DFT results

compound  space group  functional  bulk modulus K [GPa]
RuRh2In2Ga  I4/mmm  PET-OMat-S (machine-learned potential)  158
MgTe  No. 160  PET-OMAD-S (machine-learned potential)  38
VZnGa2  No. 123  MACE-MPA-0 (machine-learned potential)  104
BaSrSeTe  No. 160  WC  39
Ta4AlGa  No. 97  GGA-PBEsol  197
PbAg2Se2  No. 164  BLYP  42
Ir4Cu5Pd  P2/m  PET-MAD-S 1.6 (machine-learned potential)  195
KRb2Cu3As2  R-3m  PET-MAD-S 1.6 (machine-learned potential)  22
Cu2In2STe2Se  No. 1  GGA-PBEsol  59
Nb4RuAlN2  No. 187  GGA-PBEsol  223
VMo2AlC2  P63/mmc  SevenNet-0 (machine-learned potential)  207
Na3LiSe2  No. 115  MACE-MPA-0 (machine-learned potential)  27
AgCu2Cl4  No. 82  GGA-PBEsol  17
MgV2Se4  No. 12  SevenNet-l3i5 (machine-learned potential)  54
BaSr2FeO5  No. 71  PET-OMat-S (machine-learned potential)  92
CuPd2In3  P4/mmm  PET-MAD-S 1.6 (machine-learned potential)  106